Computed values

According to optB88-vdW//r2SCAN+rVV10, tricarbonyl(cycloheptatriene)molybdenum adsorbed on amorphous HfO2 with 6.7 OH/nm² (1.19 nm² of surface per supercell) (remark: not checked against measurements; one patch of a glass that a learned potential made) has a non-dissociative adsorption energy (negative if bound) of -1.29 eV.